With r2SCAN+rVV10, we obtain for a neutral vacant cobalt site (Va$_\text{Co}$) (11-fold site) in Co6 Mn1 P4 in P-6m2, No. 187 (33-atom cell) a density of states N(E) averaged over approximately E$_{F}$ ± 0.4 eV of 0.457 states/eV per atom, a spin polarization around the Fermi energy of -20.71 %, a total spin magnetic moment of the cell of 14.76 μ_B and a maximum local spin moment of 3.955 μ_B.
With optB88-vdW, we obtain for an iridium atom occupying a palladium lattice site (Ir$_\text{Pd}$) in Pd2 Ti1 in I4/mmm, No. 139 (1 in 18) a density of states N(E) averaged over approximately E$_{F}$ ± 0.4 eV of 0.673 states/eV per atom.
With DFT-PBEsol, we obtain for an aluminum atom occupying a germanium lattice site (Al$_\text{Ge}$) (site 2 of 3) in Ge4 Ni1 Pt3 Y2 in C222, No. 21 (1 in 12) a density of states N(E) averaged over approximately E$_{F}$ ± 0.4 eV of 0.541 states/eV per atom.
With DFT (LDA), we obtain for a neutral vacant nickel site (Va$_\text{Ni}$) (site 4 of 5) in Ge1 Ni5 Pt1 Si5 in Pm, No. 6 (24-atom cell) a density of states N(E) averaged over approximately E$_{F}$ ± 0.4 eV of 0.314 states/eV per atom.
With HSE12, we obtain for a zirconium atom occupying an yttrium lattice site (Zr$_\text{Y}$) in Cu1 Se1 Y2 in R-3m, No. 166 (1 in 14) a density of states N(E) averaged over approximately E$_{F}$ ± 0.4 eV of 0.484 states/eV per atom.
Calculations on Ni substituting for Co in SrVCoP2 in I-4m2 (1 in 5) with DFT-r2SCAN yield a density of states N(E) averaged over approximately E$_{F}$ ± 0.4 eV of 0.535 states/eV per atom, a spin polarization around the Fermi energy of -0.82 %, a total spin magnetic moment of the cell of 10.35 μ_B and a maximum local spin moment of 1.300 μ_B.
With vdW-DF-C09, we obtain for a rubidium atom occupying a barium lattice site (Rb$_\text{Ba}$) (12-fold site) in Au1 Ba2 Ca1 in R3m, No. 160 (7.14% Rb) a density of states N(E) averaged over approximately E$_{F}$ ± 0.4 eV of 0.862 states/eV per atom.
Calculations on a chlorine atom occupying a tellurium lattice site (Cl$_\text{Te}$) (site 1 of 2) in As2 Sc6 Se1 Te3 in P-1, No. 2 (1 in 9) with BEEF-vdW yield a density of states N(E) averaged over approximately E$_{F}$ ± 0.4 eV of 0.555 states/eV per atom.